MS-PBEl predicts that W<sub>8</sub>Al<sub>3</sub>C [P422] (remark: doubtful: the cell and its end members may not have kept one structure) has a ΔE<sub>mix</sub> vs. I4/mcm W<sub>2</sub>Al and I4/mcm W<sub>2</sub>C of 58.92 meV/atom.
DFT-r2SCAN predicts that Al<sub>3</sub>BN<sub>4</sub> [P-43m] ((110) plane strained biaxially by +1%, remaining dimensions unchanged) has a lowest zone-centre optic mode frequency (negative when imaginary) of 347.2 cm-1, an average high-frequency dielectric constant of 4.522 and a n<sub>avg</sub> (long-wavelength limit, mean over directions) of 2.127.
r2SCAN+SOC gives La2NSeF [C2/m] a cell volume per atom of 22.1 Å3/atom.
DFT-r2SCAN gives Y<sub>3</sub>InO [Pm-3m] a cell volume per atom of 21.7 Å3/atom.
DFT-HSE06 gives Ni2B [I4/mcm] (at 1.5 GPa) a lowest zone-centre optic mode frequency (negative when imaginary) of 140.0 cm-1.
rMS-RPBEl predicts that LiAgB<sub>2</sub>S<sub>4</sub> [I-4] has a reciprocal of the direction-averaged inverse hole effective mass of 1.104 m_e and a ΔE<sub>mix</sub> vs. I-42d LiBS<sub>2</sub> and I-42d AgBS<sub>2</sub> of -0.356 meV/atom.
GW (G0W0 from r2SCAN) gives Li<sub>2</sub>ClI [I-42d] ((001) plane strained biaxially by +3%, remaining dimensions unchanged) a theoretical energy band gap of 6.85 eV.
rVV10 predicts that NiAu<sub>2</sub>F<sub>8</sub> [C2/m] has a ΔE<sub>f</sub> of -1.33 eV per atom.